Computed values

BaLiSi (space group No. 194) by rMS-RPBEl -> density of states within about 0.2 eV of the Fermi level 1.551 states/eV per atom
MnCo2Pd4Pt (space group No. 42) by r²SCAN -> density of states within about 0.2 eV of the Fermi level 0.645 states/eV per atom, spin polarisation near the Fermi level -59.26 %, largest spin moment on one atom 4.070 μB
TaMo2Si2C5 (space group No. 156) by MVS -> density of states within about 0.2 eV of the Fermi level 0.526 states/eV per atom
Y3Ni4Zn2 (space group No. 12) by r²SCAN -> density of states within about 0.2 eV of the Fermi level 0.561 states/eV per atom
TaFeRh6 (space group No. 123) by HSE06 -> density of states within about 0.2 eV of the Fermi level 0.392 states/eV per atom, spin polarisation near the Fermi level 8.16 %, largest spin moment on one atom 3.666 μB
TiAl3-type InPd3 (space group No. 139) by GGA-PBEsol -> density of states within about 0.2 eV of the Fermi level 0.444 states/eV per atom, mean Fermi velocity 5.935 10⁵ m/s
Sc2CoAs (space group No. 38) by WC -> density of states within about 0.2 eV of the Fermi level 0.739 states/eV per atom, mean Fermi velocity 2.047 10⁵ m/s
Pd7Hg (space group No. 225) by r²SCAN (remark: doubtful) -> density of states within about 0.2 eV of the Fermi level 1.570 states/eV per atom
PuMg2 (space group No. 227) by LDA (VWN) -> density of states within about 0.2 eV of the Fermi level 2.325 states/eV per atom, spin polarisation near the Fermi level 58.85 %, largest spin moment on one atom 5.223 μB
FeNiPt6 (space group No. 139) by rMS-RPBEl -> density of states within about 0.2 eV of the Fermi level 0.791 states/eV per atom, spin polarisation near the Fermi level -9.58 %, largest spin moment on one atom 3.339 μB
WTaMoNi5 (space group No. 8) by HSE06 -> density of states within about 0.2 eV of the Fermi level 0.494 states/eV per atom
TaIr2 (space group P6422) by LAK -> density of states within about 0.2 eV of the Fermi level 0.911 states/eV per atom
CsTcF6 (space group R-3m), +3% biaxial strain in the (0001) plane by GGA-PBEsol (remark: doubtful: the average over energy may be far from the value at the Fermi level itself, and can even change the other way) -> density of states within about 0.2 eV of the Fermi level 1.971 states/eV per atom
Sr2TaO4 (space group No. 139), +1.5% uniaxial strain along [100] by MS-B86bl -> density of states within about 0.2 eV of the Fermi level 0.368 states/eV per atom, energy relative to the unstrained cell 2.343 meV/atom, uniaxial stress, positive in tension 3.457 GPa
Mo2RhCo (space group P4/mmm) by HSE06 -> density of states within about 0.2 eV of the Fermi level 0.391 states/eV per atom, mean Fermi velocity 8.607 10⁵ m/s
IrGe (space group No. 194) by HSE06 -> density of states within about 0.2 eV of the Fermi level 0.290 states/eV per atom, mean Fermi velocity 9.850 10⁵ m/s, shear modulus (Hill average) 76.51 GPa, Young's modulus (Hill average) 205.0 GPa, energy relative to the Pnma structure 81.40 meV/atom, Poisson's ratio (Hill average) 0.340
Ni7Ga (space group I4/mmm) by GGA-PBEsol -> density of states within about 0.2 eV of the Fermi level 1.311 states/eV per atom, spin polarisation near the Fermi level -69.47 %, shear modulus (Hill average) 95.91 GPa, Young's modulus (Hill average) 251.2 GPa, elastic constant C11 297.6 GPa, elastic constant C12 178.4 GPa
NbV2As (space group No. 63) by r²SCAN -> density of states within about 0.2 eV of the Fermi level 0.615 states/eV per atom
PdAuIn (space group I4mm), -2.25% uniaxial strain along [001], other dimensions held by r2SCAN+rVV10 -> density of states within about 0.2 eV of the Fermi level 0.331 states/eV per atom, mean Fermi velocity 11.20 10⁵ m/s
ScFeMo4 (space group C2/m) by GGA-PBEsol -> density of states within about 0.2 eV of the Fermi level 0.981 states/eV per atom, spin polarisation near the Fermi level 19.15 %, largest spin moment on one atom 1.858 μB
Bi2Te3-type indium sesquitelluride (space group No. 166), at 0.5 GPa by rVV10 -> density of states within about 0.2 eV of the Fermi level 0.308 states/eV per atom
Ti4O5 (space group No. 87), +2% biaxial strain in the (001) plane by GGA-PBEsol -> density of states within about 0.2 eV of the Fermi level 0.489 states/eV per atom, energy relative to the unstrained cell 11.31 meV/atom, mean in-plane stress, positive in tension 8.739 GPa
Nb2Se (space group No. 129), +1% biaxial strain in the (001) plane by GFN1-xTB (tight binding) (remark: doubtful: it relaxed to a cell whose proportions differ from the given one's by over 8%) -> density of states within about 0.2 eV of the Fermi level 1.347 states/eV per atom, energy relative to the unstrained cell 1.784 meV/atom, mean in-plane stress, positive in tension 1.329 GPa
Ru2Al3 (space group I4/mmm), -1% biaxial strain in the (001) plane by LDA -> density of states within about 0.2 eV of the Fermi level 0.283 states/eV per atom
BaCuZn2 (space group No. 63) by GGA-PBEsol (remark: doubtful: the average over energy may be far from the value at the Fermi level itself, and can even change the other way) -> density of states within about 0.2 eV of the Fermi level 0.500 states/eV per atom
Cd2HgSeTe2 (space group No. 44) by TASK -> density of states within about 0.2 eV of the Fermi level 0.374 states/eV per atom
bcc metallic lithium by HSE06 -> density of states within about 0.2 eV of the Fermi level 0.394 states/eV per atom, mean Fermi velocity 10.30 10⁵ m/s
Co2AgPd (space group No. 11) by EV93 -> density of states within about 0.2 eV of the Fermi level 0.784 states/eV per atom, spin polarisation near the Fermi level -64.27 %, largest spin moment on one atom 1.853 μB
Mg2LaSmCu4 (space group No. 187), -0.5% uniaxial strain along [0001] by HSE06 -> density of states within about 0.2 eV of the Fermi level 0.526 states/eV per atom, spin polarisation near the Fermi level 18.64 %, largest spin moment on one atom 5.705 μB
Cr2BiTe6 (space group No. 162) by PBEsol+SOC -> density of states within about 0.2 eV of the Fermi level 0.498 states/eV per atom, largest spin moment on one atom 2.631 μB, largest orbital moment on one atom, in size 0.024 μB
MgPtNiIn (space group No. 216), +2% uniaxial strain along [111] by vdW-DF3-opt2 -> density of states within about 0.2 eV of the Fermi level 0.511 states/eV per atom, mean Fermi velocity 6.730 10⁵ m/s, energy relative to the unstrained cell 3.018 meV/atom, uniaxial stress, positive in tension 3.127 GPa
Pd3Sb (space group No. 221) by HSE06 -> density of states within about 0.2 eV of the Fermi level 0.592 states/eV per atom, mean Fermi velocity 5.572 10⁵ m/s